Computed values

With r2SCAN+rVV10, we obtain for a surface Ga atom (bonded to 4 O, and to Cl of the adsorbate; 2.0 Å below the adsorbate-free surface's top heavy atom) beside intact adsorbed AlCl3 on amorphous InGaZnO₄ surface at a coverage of 6.9 OH per nm² (adsorbed at a surface density of 0.86 × 10¹⁴ per cm²) (remark: one small patch, and a learned potential made the glass; the surface is metastable, as it has a lower form; a bond of the surface opens) a shortest bond length Ga-O of 1.84 Å, a longest bond length Ga-O of 2.11 Å and a bond length Ga-Cl (to the adsorbate) of 2.58 Å.